Computed values

reaction CH2CHC(O)CHC* + O* → CHCHC(O)CHC* + OH* on the Ru(0001) surface by rev-vdW-DF2 (remark: this method missed its lab check) -> reaction barrier referenced to the separately adsorbed reactants 1.67 eV
reaction N2H4* + F* → NH2NH* + HF* on the Mo(321) surface by r2SCAN+rVV10//rev-vdW-DF2 (remark: the same calculation in rev-vdW-DF2 missed its lab check) -> reaction barrier referenced to the separately adsorbed reactants 1.44 eV